Calculated properties

* non-crystalline InGaZnO4 formed by cooling at 3 kelvin per picosecond, O atom (bonded to 2 Ga and 1 Zn at 1.82 to 2.00 Å), pristine structure from quench run 7: HSE06 on r²SCAN geometries (remark: such values missed their lab check; a learned potential made the glass) nuclear quadrupole coupling constant C_Q of ¹⁷O 4.77 MHz